First-principles data

| compound | case | method | remark | median of ETS − E_min for diffusion over 5 cells (TS: highest point of the easiest path through the glass, min: lowest-energy site) [eV] |
|---|---|---|---|---|
| amorphous sp²-bonded BN | one NH3 molecule | rev-vdW-DF2 on r2SCAN+rVV10 geometries | not checked against measurements; the glass is a bond-switching model; for the intact gas, which may also react with the glass; in some cells a lower path may be missing, or the barrier is only a lower bound for its path, or one of the path's saddles is unconfirmed, so the barrier may be too low, or counted from a lower form of the glass | 4.26 |